Co substituting for Si at the coincidence interface of B20 CoSi(001) with bcc Ta(110), one antisite atom per 1.15 nm², matched at 6:15 surface cells, rotated by 1°, Ta strained by 2.7% and -3.2% by RPBE (remark: not checked against measurements; an idealized interface, with no sites tried inside the Ta; a lower structure may exist; the interface was relaxed in a higher electronic state) => min E_seg vs. substitutional solute in bulk CoSi (E_seg < 0: segregation favored) -0.99 eV
Mo self-adatom at a close-packed step on Mo(110), Ag impurities filling alternate edge positions by transition-state theory on PBEsol with r2SCAN+rVV10's prefactor (remark: the same calculation in r2SCAN+rVV10 missed its lab check on barriers; the adatom is metastable, as it's lower once it enters or rearranges the surface; the added element's arrangement is assumed) => single-path rate of adatom descent at the step via the hopping mechanism at 25 °C 1.6e-26 s⁻¹, single-path rate of adatom descent at the step via the hopping mechanism at 100 °C 9.7e-19 s⁻¹, single-path rate of adatom descent at the step via the hopping mechanism at 250 °C 7e-10 s⁻¹, single-path rate of adatom descent at the step via the hopping mechanism at 400 °C 5.7e-05 s⁻¹
CH₃N(CH)CH₃/Rh(111) by rev-vdW-DF2 => net charge of the adsorbed species by Bader analysis -0.10 e, change in work function due to adsorption of one adsorbate per 1.01 nm² -1.04 eV, highest harmonic wavenumber of the adsorbate 3028 cm^-1
surface reaction CHNC(CH₃)NC* + O* ⟶ CNC(CH₃)NC* + OH* on the Ni(111) slab by r2SCAN+rVV10//rev-vdW-DF2 (remark: not checked against measurements) => reaction energy with each species adsorbed separately -0.66 eV